Computed values

| Formula | System | Functional | Remark | ω_harm (intensity-weighted mean) [cm⁻¹] |
|---|---|---|---|---|
| α-cristobalite SiO2(101) with a single-silanol density of 4.9 nm⁻² | band of the rock of CH3 bonded to O (4 modes per cell) at the reacting site after the step O-Hf(OMe)3* + H2O → O-Hf(OH)(OMe)2* + MeOH (earlier: Hf(OMe)4 monomer binds at O-H and loses OMe as MeOH), in-plane cell area of 1.6 nm² | DFT (PBEsol) | such values missed their lab check in r2SCAN+rVV10; the product may have lower forms | 1135 |